{"compound": "an isolated pair of neutral K atoms", "system": "lowest electronic state found, head-on collision, by centre-of-mass energy", "method": "scalar-relativistic LDA", "remark": "not checked against measurements", "turning-point distance for a collision energy of 1 eV [Å]": 2.316, "turning-point distance for a collision energy of 3 eV [Å]": 2.015, "turning-point distance for a collision energy of 10 eV [Å]": 1.671, "turning-point distance for a collision energy of 30 eV [Å]": 1.343, "turning-point distance for a collision energy of 100 eV [Å]": 0.980, "turning-point distance for a collision energy of 300 eV [Å]": 0.724}
{"compound": "Re–Pb pair (neutral atoms, isolated)", "system": "lowest state found, impact parameter b = 0, vs. E_cm", "method": "scalar-relativistic PBE0", "remark": "not checked against measurements", "turning-point distance for a collision energy of 300 eV [Å]": 1.038, "turning-point distance for a collision energy of 1000 eV [Å]": 0.789, "turning-point distance for a collision energy of 3000 eV [Å]": 0.594}
{"compound": "S–Co pair (neutral atoms, isolated)", "system": "lowest state found, impact parameter b = 0, vs. E_cm", "method": "scalar-relativistic CCSD(T)", "remark": "not checked against measurements; less sure, as one determinant describes the pair poorly", "turning-point distance for a collision energy of 3000 eV [Å]": 0.3152}
{"compound": "Rb–I pair (neutral atoms, isolated)", "system": "lowest state found, impact parameter b = 0, vs. E_cm", "method": "scalar-relativistic r2SCAN", "remark": "not checked against measurements", "turning-point distance for a collision energy of 1000 eV [Å]": 0.698, "turning-point distance for a collision energy of 3000 eV [Å]": 0.4898}